{"formula": "Cd3HgS2Se2", "sg": "R-3m", "xc": "MACE-MPA-0 (machine-learned potential)", "remark": "without LO-TO splitting", "top zone-centre optical mode [cm^-1]": 237}
{"formula": "rutile VO2", "sg": "P42/mnm", "case": "+2.25% shear strain between [110] and [001]", "xc": "PBEsol", "calculated energy gap [eV]": 0.00, "experimental value": "unstrained VO2 (phase not stated): optical gap 0.6 eV (threshold of d-d transitions, semiconducting phase, optical absorption)"}